Calculations on an O atom (bonded to N of the surface; accepting an H bond from O) of reacted O3 (split into O2 (on Si) and H2NO (with NH2 from the slab, with no bond to the surface)) on a-Si2N2O terminated by NH2 (1.7 nm⁻²), OH (3.4 nm⁻²) and NH (3.4 nm⁻²) (areal coverage of 0.85 per square nanometer) with r2SCAN+rVV10 (remark: one small patch, and a learned potential made the glass; the surface is metastable, as it has a lower form; other products may be lower) yield an O–N bond length to the surface of 1.25 angstrom, a H···A distance as acceptor A in O–H···A of 1.92 angstrom and a height relative to the topmost heavy atom of the surface before adsorption of 0.8 angstrom.